| formula | method | remark | shortest adatom–Co bond length at the global-minimum site [angstrom] | vertical adatom height in the most favourable adsorption site, referenced to the clean surface's outermost atom [angstrom] | Bader charge in the most favourable adsorption site [e] | absolute Hirshfeld spin moment of the adatom at its most stable site [μ_B] |
|---|---|---|---|---|---|---|
| Cu/Co(0001) (single Cu adatom, 0.25 ML N) | RPBE | the added element's arrangement is assumed | 2.44 | 1.03 | 0.19 | 0.04 |